First-principles data

compound; symmetry; theory; crystallographic density Dx [g cm⁻³]; formation energy with respect to competing phases [meV atom⁻¹]; E_coh [eV per atom]
Li2TiTeO6; Pnn2; r²SCAN; 4.53; -15; 4.90